First-principles data

Cu₂HgSiSe₃S (Cm), substitutional N on the Se site (N_Se), 4b site (0.13, 0.22, 0.75), under growth conditions most favorable to the defect; r²SCAN with HSE06 band edges; defect formation energy E^f for a mid-gap Fermi level: 2.99 eV
wurtzite-stannite Cu₂HgGeS₄, missing S atom (v_S), Wyckoff 2a (0, 0.34, 0.09), at the chemical potential limit that most favors the defect; r²SCAN with HSE06 band edges; defect formation energy E^f for a mid-gap Fermi level: 1.02 eV
Heusler MgPd₂Sb, isolated Cu solute atom; DFT (r2SCAN) (remark: it replaces Mg); ΔH_sol at saturation: 0.21 eV; volume change ΔV: -5.3 Å³ per solute atom
Mo₀.₇₃₈Cr₀.₂₆₂Si₂ (P6₂22), disordered solid solution; hybrid DFT (HSE06); calculated band gap: 0.78 eV
beta-silicon nitride, substitutional Mg on the Si site paired with substitutional C on the N site (Mg_Si–C_N); hybrid DFT (HSE06) (remark: C_N–Mg_Si can rearrange into a lower defect); double acceptor level (−1/−2) above E_v: 2.72 eV; double acceptor level (−1/−2) below E_c: 3.06 eV; triple acceptor level (−2/−3) above E_v: 3.40 eV; triple acceptor level (−2/−3) below E_c: 2.38 eV
Cu₃NbSe₂S₂ (Cmm2), Nb antisite on the Cu site (Nb_Cu), Wyckoff site 2a, x = 0, y = 0, z = 0; r²SCAN with HSE06 band edges; double donor level (+2/+1) above E_v: 0.21 eV; double donor level (+2/+1) below E_c: 2.11 eV; donor level (+1/0) above E_v: 1.12 eV; donor ionization energy (+1/0): 1.20 eV; acceptor ionization energy (0/−1): 1.95 eV; acceptor level (0/−1) below E_c: 0.37 eV
cubic aluminum arsenide, As self-interstitial (Asᵢ), growth conditions giving the lowest defect formation energy; r²SCAN with HSE06 band edges (remark: further charges may be stable); defect formation energy E^f for a mid-gap Fermi level: 3.59 eV
La₂Al₂I (P6₃/mmc), (10-10) face, top layer Al₂I, then 4 La; r²SCAN+rVV10; change in distance of the outermost Al atoms from the slab midplane on relaxation: 0.05 angstrom; change in distance of the outermost I atoms from the slab midplane on relaxation: -0.09 angstrom